Computed values

When Rb2Zn2OSeS (Cm) is calculated with PBEsol, the volume per atom is 22.5 Å3/atom.